ωB97M(2)//PBE0-D3(BJ) run on gas-phase reaction AlH2(SiH3) → AlH(SiH3) + H (remark: not checked against measurements) finished: bond dissociation enthalpy (BDE) at 298 K = 347.4 kJ/mol
ωB97M(2)//PBE0-D3(BJ) run on gas-phase reaction HfH → Hf + H (remark: not checked against measurements; spin-orbit coupling is treated only roughly) finished: bond dissociation enthalpy (BDE) at 298 K = 242.1 kJ/mol
ωB97M(2)//PBE0-D3(BJ) run on gas-phase reaction Mo(CO)5(N2) → Mo(CO)4(N2) + CO (remark: this method missed its lab check) finished: bond dissociation enthalpy (BDE) at 298 K = 161.9 kJ/mol
r2SCAN-D4//PBE0-D3(BJ) run on gas-phase reaction Zr(CH2tBu)(NMe2)3 → Zr(NMe2)3 + CH2tBu (remark: not checked against measurements) finished: bond dissociation enthalpy (BDE) at 298 K = 267.5 kJ/mol
r2SCAN-D4//PBE0-D3(BJ) run on gas-phase reaction Sc(NCO)3 → Sc(NCO)2 + NCO (remark: not checked against measurements) finished: bond dissociation enthalpy (BDE) at 298 K = 500.9 kJ/mol
ωB97M-V//PBE0-D3(BJ) run on the gas-phase reaction GaBr3(C2H4) → GaBr3 + C2H4 (remark: this method missed its lab check; a ligand is only loosely held) finished: bond dissociation enthalpy (BDE) at 298 K = 38.2 kJ/mol, ΔG_rxn at 298 K and 1 bar = -1 kJ/mol, ΔG_rxn at 500 K and 1 bar = -29 kJ/mol, ΔG_rxn at 700 K and 1 bar = -57 kJ/mol
ωB97M-V//PBE0-D3(BJ) run on gas-phase reaction PMe3 → PMe2 + Me finished: bond dissociation enthalpy (BDE) at 298 K = 313.6 kJ/mol, ΔG_rxn at 298 K and 1 bar = 262 kJ/mol, ΔG_rxn at 500 K and 1 bar = 227 kJ/mol, ΔG_rxn at 700 K and 1 bar = 192 kJ/mol
ωB97M-V//PBE0-D3(BJ) run on the gas-phase reaction ReO3F → ReO3 + F finished: bond dissociation enthalpy (BDE) at 298 K = 512.4 kJ/mol, ΔG_rxn at 298 K and 1 bar = 468 kJ/mol, ΔG_rxn at 500 K and 1 bar = 438 kJ/mol, ΔG_rxn at 700 K and 1 bar = 409 kJ/mol
ωB97M(2)//PBE0-D3(BJ) run on gas-phase reaction SiH3(CF3) → SiH3 + CF3 finished: bond dissociation enthalpy (BDE) at 298 K = 360.4 kJ/mol
PBE0-D3(BJ) run on the gas-phase reaction Si(NMe2)3(SH) → Si(NMe2)3 + SH (remark: not checked against measurements) finished: bond dissociation enthalpy (BDE) at 298 K = 390.0 kJ/mol, reaction entropy change at 298 K, 1 bar = 170 J/(mol K)
ωB97M-V//PBE0-D3(BJ) run on gas-phase reaction TeH(SMe) → TeH + SMe (remark: not checked against measurements; spin-orbit coupling is treated only roughly) finished: bond dissociation enthalpy (BDE) at 298 K = 197.0 kJ/mol, ΔG_rxn at 298 K and 1 bar = 157 kJ/mol, ΔG_rxn at 500 K and 1 bar = 130 kJ/mol, ΔG_rxn at 700 K and 1 bar = 103 kJ/mol
ωB97M(2)//PBE0-D3(BJ) run on gas-phase reaction Hf(OiPr)4 → Hf(OiPr)3 + OiPr (remark: not checked against measurements) finished: bond dissociation enthalpy (BDE) at 298 K = 498.7 kJ/mol
CCSD(T)//PBE0-D3(BJ) run on the gas-phase reaction ZrCl3I → ZrCl2I + Cl (remark: not checked against measurements) finished: bond dissociation enthalpy (BDE) at 298 K = 469.0 kJ/mol
PBE0-D3(BJ) run on the gas-phase reaction WCl3(OH)3 → WCl2(OH)3 + Cl finished: bond dissociation enthalpy (BDE) at 298 K = 243.5 kJ/mol, reaction entropy change at 298 K, 1 bar = 144 J/(mol K)
r2SCAN-D4//PBE0-D3(BJ) run on the gas-phase reaction AlF3(PMe3) → AlF3 + PMe3 (remark: this method missed its lab check) finished: bond dissociation enthalpy (BDE) at 298 K = 154.0 kJ/mol
PBE0-D3(BJ) run on gas-phase reaction WOF4(NH3) → WOF4 + NH3 (remark: this method missed its lab check) finished: bond dissociation enthalpy (BDE) at 298 K = 100.3 kJ/mol, reaction entropy change at 298 K, 1 bar = 143 J/(mol K)